First-principles data

| Compound | Symmetry | System | Method | Result |
|---|---|---|---|---|
| Cr4 Ga1 Ni1 S8 | F-43m, No. 216 | - | PBEsol | bulk modulus B0 96 GPa |
| In3Ga2As3Sb2 | Imm2 | -1.5% uniaxial strain along [010] | TM | V/N 28.0 Å3/atom |
| Ba4 Bi1 P1 Se1 | I4mm, No. 107 | - | r2SCAN | E_form -1.25 eV/atom |
| C2H4O2SSe | Pc, No. 7 | - | HSE06+D3(BJ) | calculated band gap Eg 4.32 eV |